First-principles data

Ta₂C (P3̄m1, No. 164), interstitial titanium diffusion | PBEsol on r²SCAN geometries (remark: not checked against measurements; a lower, disordered structure isn't counted) | migration barrier within the (001) plane: 2.23 eV | upper bound on the migration barrier for three-dimensional diffusion: 3.06 eV | formation energy of the highest transition state for Ti migration, referenced to bulk Ti: 8.80 eV
TaN (P-6m2), Ge migration by the vacancy mechanism, on N's site, paired with a vacancy of N | PBEsol on r²SCAN geometries (remark: not checked against measurements; activation energies built on it missed their lab check) | migration barrier within the (001) plane: 4.27 eV | upper bound on the migration barrier for three-dimensional diffusion: 7.44 eV | maximum saddle-point energy of the dopant-moving jumps, with the lowest dopant–vacancy pair as zero: 3.56 eV
Mo3Si (Pm-3n), Ag migration by the vacancy mechanism, on Mo's site, paired with a vacancy of Mo | PBEsol on r²SCAN geometries (remark: not checked against measurements; an upper bound; activation energies built on it missed their lab check) | activation energy for migration in the [010] direction: 3.37 eV | upper bound on the migration barrier for three-dimensional diffusion: 3.62 eV | maximum saddle-point energy of the dopant-moving jumps, with the lowest dopant–vacancy pair as zero: 1.88 eV
AuAl2 (Fm-3m), Fe migration by the vacancy mechanism, on Al's site, paired with a vacancy of Al | r²SCAN (remark: not checked against measurements; a lower path may be missing; activation energies built on it missed their lab check) | migration barrier in all three dimensions: 1.02 eV | maximum saddle-point energy of the dopant-moving jumps, with the lowest dopant–vacancy pair as zero: 0.82 eV
RhAl (Pm3̄m, No. 221), osmium diffusion by exchange with a vacancy, starting from Os on Al's site and a vacancy of Al, whose lowest pair has Os moved to Rh's site | optB86b-vdW on r²SCAN geometries (remark: not checked against measurements; an upper bound; activation energies built on it missed their lab check) | migration barrier in all three dimensions: 2.45 eV | maximum saddle-point energy of the dopant-moving jumps, with the lowest dopant–vacancy pair as zero: 2.09 eV
MoP (P6̄m2, No. 187), interstitial silicon diffusion | optB86b-vdW on r²SCAN geometries (remark: not checked against measurements) | activation energy for migration in the [001] direction: 0.86 eV | migration barrier in all three dimensions: 1.23 eV | formation energy of the highest transition state for Si migration, referenced to bulk Si: 5.61 eV
ScAl (Pm3̄m, No. 221), vanadium diffusion by exchange with a vacancy, on Al's site, paired with a vacancy of Al | PBEsol on r²SCAN geometries (remark: not checked against measurements; the whole cell distorts, so it may depend on the cell's size; an upper bound; activation energies built on it missed their lab check) | migration barrier in all three dimensions: 2.72 eV | maximum saddle-point energy of the dopant-moving jumps, with the lowest dopant–vacancy pair as zero: 1.96 eV
diffusion of the pair of substitutional Al and a vacancy on Si sites along the (112)[1-10] symmetric tilt grain boundary in C11b WSi2 | RPBE (remark: not checked against measurements) | migration barrier Em, [11̄0] direction: 2.12 eV | migration barrier Em, [111̄] direction: 2.66 eV | lowest activation energy for migration along the boundary minus that in the bulk: 1.50 eV | migration barrier in the easiest direction minus the bulk's, plus the segregation energy: 0.01 eV
Nb (Im3̄m, No. 229), interstitial iridium diffusion | r²SCAN (remark: not checked against measurements; activation energies built on it missed their lab check) | migration barrier in all three dimensions: 0.05 eV
diffusion of the interstitial C along the coincidence interface of NiAl(110) with Si-terminated 3C-SiC(111), matched at 10:14 surface cells, rotated by 10.9°, SiC strained by 1.4% and -0.6% | GGA-PBEsol (remark: the same calculation in r2SCAN missed its lab check; an idealized interface) | migration barrier Em, [001] direction: 2.12 eV | migration barrier Em, [11̄0] direction: 1.84 eV | lowest activation energy for migration along the boundary minus that in the bulk: 1.42 eV | migration barrier in the easiest direction minus the bulk's, plus the segregation energy: -0.62 eV
diffusion of the pair of substitutional Mg and a vacancy on Cu sites in bulk θ-CuAl2 | RPBE (remark: not checked against measurements; the defect's lowest form includes an antisite, and might come apart; a path might leave an antisite behind) | energy barrier for migration: 0.94 eV
V2N (P-31m), Ga migration by the interstitial mechanism | optB86b-vdW on r²SCAN geometries (remark: not checked against measurements) | migration barrier within the (001) plane: 1.60 eV | migration barrier in all three dimensions: 2.74 eV | formation energy of the highest transition state for Ga migration, referenced to bulk Ga: 6.48 eV
wurtzite BeO, interstitial hafnium diffusion, path: the lowest for long-range travel within one plane, charge +4 | GGA-PBEsol (remark: not checked against measurements) | diffusion energy barrier: 2.01 eV
ZrN (Fm3̄m, No. 225), interstitial magnesium diffusion | RPBE on r²SCAN geometries (remark: not checked against measurements) | migration barrier in all three dimensions: 1.67 eV | formation energy of the highest transition state for Mg migration, referenced to bulk Mg: 10.08 eV
diffusion of the interstitial B along the coincidence interface of C54 TiSi2(001) with Si-terminated 3C-SiC(111), matched at 3:7 surface cells, rotated by 10.7°, SiC strained by 1.6% and 1%, with a the shortest axis and c the longest | RPBE (remark: the same calculation in r2SCAN missed its lab check; an idealized interface) | migration barrier Em, [110] direction: 1.68 eV | migration energy in the plane, orthogonal to [110]: 1.68 eV | lowest activation energy for migration along the boundary minus that in the bulk: 0.08 eV | migration barrier in the easiest direction minus the bulk's, plus the segregation energy: -0.36 eV
TiSi₂ (Cmcm, No. 63), interstitial ruthenium diffusion, axes a < c < b | optB86b-vdW on r²SCAN geometries (remark: not checked against measurements) | activation energy for migration in the [100] direction: 3.20 eV | upper bound on Em for in-plane migration in (010): 3.30 eV | upper bound on the migration barrier for three-dimensional diffusion: 4.25 eV | formation energy of the highest transition state for Ru migration, referenced to bulk Ru: 4.19 eV
TiSi (Pnma, No. 62), iridium diffusion by exchange with a vacancy, on Ti's site, paired with a vacancy of Ti, axes b < c < a | PBEsol on r²SCAN geometries (remark: not checked against measurements; activation energies built on it missed their lab check) | activation energy for migration in the [010] direction: 3.31 eV | upper bound on the migration barrier for three-dimensional diffusion: 3.79 eV
V₂AlC (P6₃/mmc, No. 194), iridium diffusion by exchange with a vacancy, on Al's site, paired with a vacancy of Al | PBEsol on r²SCAN geometries (remark: not checked against measurements; activation energies built on it missed their lab check) | migration barrier within the (001) plane: 1.19 eV | maximum saddle-point energy of the dopant-moving jumps, with the lowest dopant–vacancy pair as zero: 1.19 eV
MoC (P6̄m2, No. 187), rhodium diffusion by exchange with a vacancy, on Mo's site, paired with a vacancy of Mo | PBEsol on r²SCAN geometries (remark: not checked against measurements; activation energies built on it missed their lab check) | migration barrier within the (001) plane: 3.52 eV | upper bound on the migration barrier for three-dimensional diffusion: 3.59 eV | maximum saddle-point energy of the dopant-moving jumps, with the lowest dopant–vacancy pair as zero: 3.52 eV
NiAl (Pm3̄m, No. 221), cadmium diffusion by exchange with a vacancy, on Ni's site, paired with a vacancy of Ni | RPBE on r²SCAN geometries (remark: not checked against measurements; an upper bound; activation energies built on it missed their lab check) | migration barrier in all three dimensions: 2.41 eV | maximum saddle-point energy of the dopant-moving jumps, with the lowest dopant–vacancy pair as zero: 1.09 eV
diffusion of the interstitial C along the coincidence interface of tetragonal MoSi2(110) with two sheets of graphene, matched at 4:13 surface cells, rotated by 13.9°, graphene strained by 2.1% and 1.8% | r²SCAN+rVV10 (remark: the same calculation in r2SCAN missed its lab check; an idealized interface) | migration barrier Em, [1̄11] direction: 1.65 eV | migration energy in the plane, orthogonal to [1̄11]: 1.65 eV | lowest activation energy for migration along the boundary minus that in the bulk: 1.13 eV | migration barrier in the easiest direction minus the bulk's, plus the segregation energy: -2.78 eV
VN (P6̄m2, No. 187), interstitial germanium diffusion | RPBE on r²SCAN geometries (remark: not checked against measurements) | migration barrier in all three dimensions: 1.55 eV | formation energy of the highest transition state for Ge migration, referenced to bulk Ge: 12.76 eV | ΔE (true interstitial − most stable form, on a host atom's site): 0.40 eV | Em for the direct interstitial mechanism, solute never residing on a host site: 1.15 eV
Nb₄N₃ (I4/mmm, No. 139), interstitial chromium diffusion | optB86b-vdW on r²SCAN geometries (remark: not checked against measurements) | migration barrier in all three dimensions: 2.56 eV | formation energy of the highest transition state for Cr migration, referenced to bulk Cr: 7.39 eV
Au (Fm3̄m, No. 225), diffusion of the Mg(Au)-Vac(Au) complex, path: the lowest for long-range travel | GGA-PBEsol | diffusion energy barrier: 0.63 eV